With PBE0@PBE, we obtain for AlGa2Sb3 (No. 44) a theoretical smallest direct gap of 1.397 eV. With PBE, we obtain for zinc-blende BiGa (biaxially strained by -3% in the (110) plane, cell otherwise fixed) (remark: without LO-TO splitting) a highest zone-center phonon of 186 cm⁻¹. Calculations on w-BN (No. 186) with non-SCC DFTB (tight binding) yield an electron effective mass of 0.73 electron masses. Calculations on NiPd2PtSi4 (No. 6) (-1.5% isotropic strain within the (001) plane) with r²SCAN yield a theoretical band gap of 0.00 eV. With r²SCAN, we obtain for AlW2N3 (No. 187) a volume of 9.8 Å³ per atom. With PBEsol, we obtain for In3AsSb2 (Imm2) (at 2 GPa) a lowest optical phonon at the zone centre (negative if imaginary) of 37.97 cm⁻¹. Calculations on Si5Ge4Sn (R3m) (-1.6% biaxial strain in the (0001) plane) with PBE yield a volume of 22.5 Å³ per atom. With PBE, we obtain for half-Heusler SnPtZr a Poisson's ratio (Hill average) of 0.296, a longitudinal speed of sound in a polycrystal of 4.624 km/s, a transverse speed of sound in a polycrystal of 2.490 km/s and an elastic Debye temperature of 296.1 K. With PBEsol, we obtain for Cd2CaBaO4 (No. 123) a formation energy of -1.75 eV per atom. Calculations on Cr2As (No. 129) (+1% isotropic strain within the (001) plane) with LDA yield a magnetic moment of 0.00 μB per atom. Calculations on Ga2InSc2N5 (No. 166) with LAK (remark: doubtful: it includes the strain energy of another functional's geometry) yield a formation energy of -0.87 eV per atom. Calculations on MoWV2S8 (No. 187) (+0.75% isotropic strain within the (0001) plane) with RPBE yield a theoretical band gap of 0.00 eV. With GFN1-xTB (tight binding), we obtain for MoWS3Se (No. 156) (-1.2% axial strain in the [0001] direction) an energy relative to the unstrained cell of 0.693 meV/atom and a uniaxial stress, positive in tension of -1.092 GPa. Calculations on W2Ta3 (Fmmm) (-1% uniaxial strain along [100]) with EAM (force field) yield an energy relative to the unstrained cell of 1.106 meV/atom and a uniaxial stress, positive in tension of -2.072 GPa. With EAM (force field), we obtain for CuAu I (remark: without LO-TO splitting) a highest zone-center phonon of 196 cm⁻¹. Calculations on zinc-blende BSb with PBEsol yield a volume of 17.8 Å³ per atom. With PET-OMAD-S (machine-learned potential), we obtain for Cd5SeTe4 (No. 12) a formation energy of -0.30 eV per atom. Calculations on TiZrGe2 (No. 38) (-1% isotropic strain within the (001) plane) with LDA yield a volume of 16.5 Å³ per atom. Calculations on Ag3Cl2Br (No. 139) with PBE yield a hole mass (harmonic mean over directions) of 0.589 m_e, a shear modulus (Hill average) of 6.61 GPa, a Young's modulus (Hill average) of 18.80 GPa, an elastic constant C11 of 48.54 GPa and an elastic constant C12 of 41.85 GPa. With r²SCAN, we obtain for vacancy-ordered double perovskite SnCs2Br6 a volume of 36.8 Å³ per atom. Calculations on Ni12Lu2P7 (No. 174) (+1.5% isotropic strain within the (0001) plane) with r²SCAN yield a density of states within about 0.4 eV of the Fermi level of 0.505 states/eV per atom. With LDA, we obtain for ZnCd5Se6 (No. 146) a hole mass (harmonic mean over directions) of 0.109 m_e. With PBE, we obtain for CuCo6 (No. 164) a magnetic moment of 1.35 μB per atom. With PBE, we obtain for Sn2GeC (No. 115) (+2% isotropic strain within the (001) plane) (remark: doubtful) a density of states within about 0.2 eV of the Fermi level of 0.158 states/eV per atom.